Calculated properties

Within HSE06, PdTe2Se [P-1] is found to have a calculated Eg (with SOC) of 0.00 eV.
Within HSE06, Ag4AuBi intermetallic [Pmma] is found to have a calculated Eg (with SOC) of 0.00 eV.
Within r2SCAN, Al2CuIr2MnV2 [P-4m2] is found to have a calculated Eg (with SOC) of 0.00 eV.
Within r2SCAN, Hf2CoPt intermetallic [Cmcm] is found to have a calculated Eg (with SOC) of 0.00 eV.
ordered Hf0.25Zr0.75Co [Pmmm] was studied in r2SCAN, where its calculated Eg (with SOC) equals 0.00 eV.
Within HSE06, CsH2Te [Cmcm] is found to have a calculated Eg (with SOC) of 0.00 eV.
Sc4SiTe3 [I4/mmm] was studied in r2SCAN, where its calculated Eg (with SOC) equals 0.00 eV.
NaPbBi [Cmc21] was studied in HSE06, where its calculated Eg (with SOC) equals 0.00 eV.
Within r2SCAN, Fe2CoPt5 intermetallic [Pbam] is found to have a calculated Eg (with SOC) of 0.00 eV.
Within r2SCAN, Y2Pt9Sb [P4/mmm] is found to have a calculated Eg (with SOC) of 0.00 eV.
Within r2SCAN, HfTi5In4 [P4/mmm] is found to have a calculated Eg (with SOC) of 0.00 eV.
Within r2SCAN, lanthanum palladium silver antimonide (La2Pd3AgSb4) [P-4m2] is found to have a calculated Eg (with SOC) of 0.00 eV.
Au2Ba2AsP [P-6m2] was studied in r2SCAN+rVV10, where its calculated Eg (with SOC) equals 0.00 eV.
Within r2SCAN, Bi7Ba10Sb3O30 [P-1] is found to have a calculated Eg (with SOC) of 0.89 eV.
Within r2SCAN, Y3Ir2PtIn3 intermetallic [P-62m] is found to have a calculated Eg (with SOC) of 0.00 eV.
TaFe2Al5 intermetallic [I4/mmm] was studied in r2SCAN, where its calculated Eg (with SOC) equals 0.00 eV.